First-principles data

With r²SCAN, we obtain for AlN in the wurtzite structure ((0001) thin film, in-plane biaxial strain +3%, homogeneous ferroelectric switching along the path through the planar h-BN-like configuration) (remark: the same calculation in r2SCAN+rVV10 missed its lab check; real films switch at far lower fields) a forward-switching intrinsic Ec, from the steepest gradient of the energy–polarization path of 25.5 MV/cm and an intrinsic coercive field from the maximum slope of the switching path, backward of 25.6 MV/cm.